Calculated properties

crystal & system & theory & remark & result \\
\hline
Au adatom on freestanding monolayer 1T-ZrSe$_{2}$ & - & rev-vdW-DF2 & such values missed their lab check & (+1/0) defect level above the top of the valence band 0.31 eV; (+1/0) defect level below the bottom of the conduction band 0.14 eV; (+1/0) transition level referenced to vacuum -5.45 eV; (0/-1) defect level above the top of the valence band 0.51 eV; (0/-1) defect level below the bottom of the conduction band -0.05 eV; (0/-1) transition level referenced to vacuum -5.25 eV \\
gaseous SiMe(NC4H8) & name: methyl(pyrrolidino)silicon & PBE0-D3(BJ)//ωB97X-D3(BJ) & not checked against measurements & vertical ionization potential 7.68 eV; adiabatic ionization energy 7.27 eV \\
gas-phase reaction Si(OMe)3(OEt) → Si(OMe)2(OEt) + OMe & - & CCSD(T)//PBE0-D3(BJ) & not checked against measurements & BDE_298 525.8 kJ mol⁻¹ \\
initially clean Al(100) after adsorption of 25.1 H atoms per nm² & 1.27 nm² cell & r²SCAN+rVV10 & a rebuilt layer, which a real surface needn't reach & mean Bader charge before modification of surface Al bonded to 3 H of the added atoms 0.00 e; avg. Bader partial charge, surface Al carrying 3 added H, after modification 1.36 e; mean d(Al–Al) of intact back bonds, pre-modification, surface Al receiving 3 added H 2.840 angstrom; mean Al–Al back-bond length after modification, intact back bonds of surface Al bonded to 3 added H 2.922 angstrom \\
amorphous Al$_{2}$O$_{3}$ with an areal OH density of 7.2 groups/nm² & reaction O-H* + HfCl4 → O-HfCl3* + HCl (first ligand exchange), 1.11 nm² cell & ωB97M-V//r²SCAN+rVV10 & r2SCAN+rVV10 missed its lab check on barriers; one patch of a glass that a learned potential made; other bonds change too; the saddle may be that of another motion & activation energy with respect to the adsorbed reactant 0.87 eV; energy of the transition state above the separated reactants -1.92 eV; reverse barrier from an intermediate 0.13 eV; overall energy barrier including desorption (largest rise from any state to a later one) 1.13 eV \\
gas-phase dissociative electron attachment e⁻ + GaH2(OMe) → GaH2⁻ + OCH3 & - & r²SCAN-D4//ωB97X-D3(BJ) & not checked against measurements & E$_{th}$ (thermochemical, 0 K) 2.69 eV \\
Cl substituting for Al at the coincidence interface of RuAl(110) with N-terminated TiN(111) & one solute atom per 1.64 nm², matched at 13:21 surface cells, rotated by 11.3°, TiN strained by 1.7% and -1.2% & DFT (PBEsol) & the same calculation in r2SCAN missed its lab check; an idealized interface, with no sites tried inside the TiN & Δ(2γ_int) per solute atom in the Rice-Wang model, solute on the RuAl fracture surface (negative = embrittling) -2.06 eV \\
clean Ru(0001) surface & reaction Ru(EtCp)2 → C14H17Ru* + H* (by C-H scission; Ru(EtCp)2 = bis(ethylcyclopentadienyl)ruthenium) at a full inhibitor layer of diethyl sulfide (bound by Et2S → C2H5S* + C2H5*; 2.5 per nm²), less one molecule per cell,, 1.57 nm² cell, gas at 10 Pa & transition-state theory on rev-vdW-DF2//r²SCAN+rVV10 & not checked against measurements; an unconfirmed saddle; the inhibitors move aside, over an unknown barrier; with estimated vibrations & Arrhenius E$_{a}$ of the reaction from the adsorbed state at 250 °C 0.61 eV; common logarithm of the forward reaction rate coefficient (per second, from the adsorbed state) at 250 °C 7.2; log10(k$_{rev}$/s⁻¹) at 250 °C 9.4; log10 γ (γ = reaction probability per collision) at 250 °C -2.2 \\